[CCSD(T)//ωB97X-D3(BJ)] gas-phase DI channel e⁻ + PtCl₂ → 2e⁻ + PtCl⁺ + Cl (remark: not checked against measurements): thermochemical threshold at 0 K = 13.11 eV
[ωB97M-V//ωB97X-D3(BJ)] gas-phase ion-pair formation e⁻ + ZnMe(GeH3) → ZnMe⁺ + GeH3⁻ + e⁻ (remark: not checked against measurements): thermochemical threshold at 0 K = 8.52 eV
[CCSD(T)//ωB97X-D3(BJ)] EI fragmentation FeF + e⁻ → F⁺ + Fe + 2e⁻ in the gas phase (remark: not checked against measurements; a ground state's spin is unsure): thermochemical threshold at 0 K = 22.03 eV
[B2GP-PLYP-D3(BJ)//ωB97X-D3(BJ)] the gas-phase dissociative ionization e⁻ + GaMe(SMe) → GaMe + SMe⁺ + 2 e⁻ (remark: not checked against measurements): thermochemical threshold at 0 K = 10.98 eV
[B2GP-PLYP-D3(BJ)//ωB97X-D3(BJ)] gas-phase dissociative electron attachment e⁻ + As(NMe2)2 → As(NMe2) + NMe2⁻ (remark: not checked against measurements; a ground state's spin is unsure): thermochemical threshold at 0 K = 1.88 eV
[ωB97M-V//ωB97X-D3(BJ)] gas-phase dissociative ionization e⁻ + Si2Me6 → SiMe3⁺ + SiMe3 + 2 e⁻ (remark: not checked against measurements): thermochemical threshold at 0 K = 9.54 eV
[r2SCAN-D4//ωB97X-D3(BJ)] the gas-phase dissociative ionization e⁻ + ScH(OMe)2 → Sc(OMe)2⁺ + H + 2 e⁻ (remark: not checked against measurements): thermochemical threshold at 0 K = 8.55 eV
[B2GP-PLYP-D3(BJ)//ωB97X-D3(BJ)] gas-phase dissociative electron attachment e⁻ + tBuCHO → (CH3)2CCHO + CH3⁻, parent molecule: 2,2-dimethylpropanal (remark: not checked against measurements): thermochemical threshold at 0 K = 3.15 eV
[CCSD(T)//ωB97X-D3(BJ)] gas-phase DEA reaction SnH₂Cl₂ + e⁻ → SnHCl₂⁻ + H (remark: not checked against measurements): thermochemical threshold at 0 K = -0.21 eV
[r2SCAN-D4//ωB97X-D3(BJ)] gas-phase ion-pair formation e⁻ + SnMe3(CH2SiMe3) → SnMe3⁻ + CH2SiMe3⁺ (rearranged) + e⁻ (remark: not checked against measurements): thermochemical threshold at 0 K = 7.78 eV
[PBE0-D3(BJ)//ωB97X-D3(BJ)] gas-phase DI channel e⁻ + CBrI → 2e⁻ + CI⁺ + Br: thermochemical threshold at 0 K = 11.51 eV
[ωB97M-V//ωB97X-D3(BJ)] the gas-phase ion-pair formation e⁻ + IrBr(CO)3 → IrBr(CO)2⁻ + CO⁺ + e⁻ (remark: not checked against measurements): thermochemical threshold at 0 K = 13.63 eV
[PBE0-D3(BJ)//ωB97X-D3(BJ)] gas-phase dissociative electron attachment e⁻ + tBuNH2 → NHtBu + H⁻, parent molecule: tert-butylamine (remark: not checked against measurements): thermochemical threshold at 0 K = 3.52 eV
[CCSD(T)//ωB97X-D3(BJ)] the gas-phase dissociative electron attachment e⁻ + NCO → CN⁻ + O, parent molecule: the neutral radical of the isocyanato ligand (remark: not checked against measurements): thermochemical threshold at 0 K = 1.83 eV
[B2GP-PLYP-D3(BJ)//ωB97X-D3(BJ)] the gas-phase dissociative ionization e⁻ + ZnMe2(SMe2) → ZnMe2⁺ + Me2S + 2 e⁻ (remark: not checked against measurements): thermochemical threshold at 0 K = 9.15 eV
[CCSD(T)//ωB97X-D3(BJ)] gas-phase electron-impact dissociative ionization e + TiF₂(NH₂) → TiF₂⁺ + NH₂ + 2e (remark: not checked against measurements): thermochemical threshold at 0 K = 12.13 eV